Calculated properties

- HCN* on Al/Ru-terminated RuAl(110): rev-vdW-DF2 shortest C–Ru bond length between adsorbate and surface 2.13 Å, shortest C–Al bond length between adsorbate and surface 2.23 Å, shortest N–Al bond length between adsorbate and surface 1.89 Å, shortest N–Ru bond length between adsorbate and surface 2.13 Å, r(C–H) within the adsorbate 1.10 Å, r(C–N) within the adsorbate 1.34 Å